compound  symmetry  system  method  remark  result
C2_ads → 2 C_ads on TiN(100) (N/Ti-term.)  -  -  rev-vdW-DF2  this method missed its lab check  activation barrier from the adsorbed reactant 1.50 eV
α-quartz silicon dioxide  -  Ir_Si center  r2SCAN  -  distance from the Ir atom to its nearest neighbour, O (charge -1) 1.96 Å; displacement of the Ir atom from the lattice site (charge -1) 0.02 Å; distance from the Ir atom to its nearest neighbour, O (charge -2) 2.00 Å; displacement of the Ir atom from the lattice site (charge -2) 0.11 Å; distance from the Ir atom to its nearest neighbour, O (charge -4) 2.11 Å; displacement of the Ir atom from the lattice site (charge -4) 1.13 Å
reaction MoOCl4(g) + 2 H2(g) → Mo(s) + 1/2 O2(g) + 4 HCl(g)  -  -  rev-vdW-DF2  this method missed its lab check, putting depositions too far uphill  electronic reaction energy 3.22 eV; reaction free energy with each gas at 1 bar (200 °C) 2.14 eV; reaction free energy with each gas at 1 bar (300 °C) 1.91 eV; reaction free energy with each gas at 1 bar (400 °C) 1.69 eV
otherwise clean (10-10)-oriented GaN surface  -  reaction CH3* + H* → CH4(g) (recombinative desorption) at two bonded surface atoms (Ga-CH3 and N-H), 1.32 nm² cell  r2SCAN+rVV10  this method missed its lab check on barriers  activation barrier 2.39 eV; reverse barrier (from the adsorbed products) 1.00 eV
an O vacancy near the interface of SiO2 on Si3N4  -  5.1 Å into the amorphous SiO2 from interface 1, at a site bonded to 2 Si  HISS  one site in one model; includes a wider rearrangement of the stack; not converged with the cell's size; the same calculation in HSE06 missed its lab check  transition level above valence band of amorphous Si3N4 (+2/0) 1.48 eV
gaseous SeCl  -  name: selenium monochloride  PBE0-D3(BJ)//ωB97X-D3(BJ)  not checked against measurements  vertical ionization energy 9.37 eV; adiabatic ionization energy 9.28 eV; vertical electron affinity 2.22 eV; anion vertical detachment energy 2.44 eV
monoclinic hafnia  P21/c  migration of the palladium interstitial, path: the lowest for long-range travel within one plane, charge +2  r2SCAN  not checked against measurements  migration barrier 3.71 eV; migration volume (positive if pressure raises the barrier) 13.7 Å³; slope of the migration barrier with tensile biaxial strain in the (001) plane 172 meV/%; slope of the migration barrier with tensile strain under uniaxial stress along [100] -41 meV/%
one Re atom on unsupported monolayer 1H-MoS2 with a 21.8° tilt boundary of pentagon-heptagon pairs, Mo-Mo bonded  -  -  HSE06+rVV10 on r2SCAN+rVV10 geometries  the same calculation in r2SCAN+rVV10 missed its lab check; a second code binds it more weakly  binding energy (at its deepest site, against the free atom, positive if bound) 6.25 eV